We ran MS2 on Cd2MnI2Cl4 in C2/m, #12 (remark: doubtful: it includes the strain energy of another functional's geometry) and found that its formation energy referenced to the P-31m phases of Cd2MnI6 and Cd2MnCl6 is -0.027 meV per atom.